Computed values

* Ca6GaSn2 (No. 189): r²SCAN (remark: metallic, and in good metals electrons carry most of the heat) ratio of bulk to shear moduli (K/G) 1.38, longitudinal elastic wave velocity (v_l) 4.63 km s⁻¹, transverse elastic wave velocity v_t 2.82 km s⁻¹, average sound velocity 3.11 km s⁻¹, T_D 294 K, κ_L,min 0.57 W/(m K)
* Y8Pd24Al (Pm-3m): r²SCAN (remark: metallic, and in good metals electrons carry most of the heat) ratio of bulk to shear moduli (K/G) 2.74, longitudinal elastic wave velocity (v_l) 4.62 km s⁻¹, transverse elastic wave velocity v_t 2.29 km s⁻¹, average sound velocity 2.57 km s⁻¹, T_D 296 K, κ_L,min 0.77 W/(m K)
* C8H34Co4N4O18P6 (P-1): r²SCAN+rVV10 ratio of bulk to shear moduli (K/G) 2.26, longitudinal elastic wave velocity (v_l) 3.86 km s⁻¹, transverse elastic wave velocity v_t 2.04 km s⁻¹, average sound velocity 2.28 km s⁻¹, T_D 320 K, κ_L,min 0.98 W/(m K)
* BaCuScTe2Se (No. 63): r²SCAN+rVV10 ratio of bulk to shear moduli (K/G) 1.64, longitudinal elastic wave velocity (v_l) 3.94 km s⁻¹, transverse elastic wave velocity v_t 2.28 km s⁻¹, average sound velocity 2.53 km s⁻¹, T_D 251 K, κ_L,min 0.53 W/(m K)